{"compound": "PbIn2F4", "space_group": "I4/mmm, no. 139", "method": "LDA", "average volume per atom [Å3/atom]": 17.6}
{"compound": "MgZn2Al2", "space_group": "I4/mmm", "method": "PBEsol", "frequency of the lowest Γ-point optical mode (negative values denote imaginary frequencies) [cm⁻¹]": 111.0}
{"compound": "Pt2Ag3", "space_group": "P2/m", "system": "neutral C interstitial, 40-atom cell", "method": "HSE06", "density of states N(E) averaged over approximately E_F ± 0.4 eV [states/eV per atom]": 0.299}
{"compound": "NbV5Fe2", "space_group": "I4/mmm", "method": "MACE-MPA-0 (machine-learned potential)", "Hill shear modulus [GPa]": 67.98, "polycrystalline Young's modulus (Hill) [GPa]": 184.4, "max. Γ phonon freq. (computed cell) [cm⁻¹]": 293.0, "E_mix (ref. Nb3Fe and V3Fe, both P4/mmm) [meV/atom]": 60.05, "ν_VRH": 0.356, "polycrystalline longitudinal sound velocity [km/s]": 6.565}
{"compound": "AlGa2Ca4", "space_group": "R-3m, no. 166", "system": "(10-11) surface plane, 8.7 Å slab", "method": "PET-MAD-S 1.6 (machine-learned potential)", "surface formation energy [J/m2]": 0.85}
{"compound": "MnN2Cl2", "space_group": "C2/m, no. 12", "system": "neutral nitrogen vacancy, calculated in a cell of 35 atoms", "method": "LDA", "remark": "not the ground state", "calculated width of the largest electronic gap close to E_F [eV]": 1.505, "calculated ε(lowest unoccupied) − ε(highest occupied) [eV]": 1.505}
{"compound": "L12 Ir3V", "system": "antimony atom occupying a vanadium lattice site, sublattice concentration 1/8", "method": "HSE06", "density of states N(E) averaged over approximately E_F ± 0.4 eV [states/eV per atom]": 0.345}
{"compound": "Au3Yb", "space_group": "Pmmn, no. 59", "method": "PBEsol", "calculated band gap [eV]": 0.00}
{"compound": "Zn2PtPd2O8", "space_group": "C2/m, no. 12", "method": "r2SCAN", "E_f [eV/atom]": -0.89}
{"compound": "Ge5Si3C6", "space_group": "Cm, no. 8", "method": "PBEsol", "cell parameter a [Å]": 5.539, "unit-cell edge length b [Å]": 3.198, "c [Å]": 19.98}
{"compound": "PdRh7", "space_group": "Fm-3m, no. 225", "system": "indium atom occupying a palladium lattice site, sublattice concentration 1/4", "method": "PET-MAD-S 1.6 (machine-learned potential)", "ΔE_sub [eV]": -0.77}
{"compound": "YRhNiB2C", "space_group": "I-4m2", "method": "PBEsol", "bulk modulus [GPa]": 214}